Calculated properties

interface of InGaN (In content 12.5%) with InAlN (In content 18.75%) on GaN(0001) | HSE06 + spin-orbit coupling | electron barrier from the first layer into the second 0.662 eV | calculated first layer's gap 2.746 eV | calculated second layer's gap 3.668 eV
largely disordered AlCd/amorphous Al$_2$O$_3$ gate stack, with 2 O/nm² at the interface | r2SCAN (remark: a learned potential made the glass) | work function of the parted electrode 4.775 eV | unrelaxed work of separation 2.330 J/m²
W(110) bonded to diamond-type C(111) | r²SCAN+rVV10 (remark: this method failed its lab check) | work of separation 2.87 J/m² | work of adhesion (at most twice the metal's surface energy) 2.87 J/m² | contact angle 105 degrees [expt.: W on C (graphite): work of adhesion = 0.014 J/m² (in dry N2, not clean surfaces in vacuum; DMT contact model, AFM colloidal probe pull-off)]
Na$_2$Se(111) covered by BaCu$_2$O$_2$(001) | r²SCAN+rVV10 | work of separation 1.04 J/m² | shortest distance across 2.20 Å | interface dipole 0.64 eV
P-4m2 Ga2AsP(100) [zincblende (110)] on Pnma Ca3AsN(100) | r²SCAN+rVV10 | work of separation 1.45 J/m² | shortest distance across 1.85 Å | interface dipole 3.40 eV
Ga$_2$AsP(112) [zincblende (110)]/Si(110) heterointerface, lattice match 2 | HSE06 (remark: not checked against measurements) | valence offset (film less substrate) -0.07 eV | conduction offset (film less substrate) 0.56 eV
BAs(110)/tetragonal PbTiO$_3$(100) heterointerface | r²SCAN+rVV10 with HSE06 band edges | valence offset (film less substrate) 1.69 eV | conduction offset (film less substrate) 0.59 eV
Ag$_2$ZnSnS$_4$(103) covered by ScSi(111) | r²SCAN+rVV10 | shortest distance across 2.19 Å | interface dipole -1.57 eV
Cr(110) bonded to LaOBr(001) | r²SCAN+rVV10 (remark: this method failed a lab check: a work of adhesion's change between two substrates) | work of separation 0.59 J/m² | work of adhesion (at most twice the metal's surface energy) 0.59 J/m² | contact angle 144 degrees
SrCaGe(001)/GaP(100) heterointerface | r²SCAN+rVV10 with HSE06 band edges | valence offset (film less substrate) 0.80 eV | conduction offset (film less substrate) -0.55 eV
Mg deposited on CdS(000-1) | r²SCAN with HSE06 band edges (remark: this method failed a lab check: a barrier's change between two contacts on one III–V crystal; this method failed a lab check: a barrier's change between two nitrides or other such compounds on Si or Ge) | electron barrier 0.01 eV | hole barrier 2.15 eV
Mo(110) bonded to Y$_2$O$_3$(110) | r²SCAN+rVV10 | spacing 2.31 Å
I41/amd Sn(110) on R-3m Sr3P2O8(01-15) | r²SCAN+rVV10 (remark: this method failed a lab check: work of separation) | work of separation 0.42 J/m²
Fd-3m Lu2Sn2O7(110) on I-42d CuAlS2(110) | r²SCAN+rVV10 | work of separation 1.24 J/m² | shortest distance across 1.72 Å | interface dipole -1.27 eV
RuAl(110) bonded to TeO$_2$(100) | r²SCAN+rVV10 with HSE06 band edges | electron barrier 1.89 eV
AuCu3 on β-Ga2O3(100) | r2SCAN | interface energy 1.58 J/m²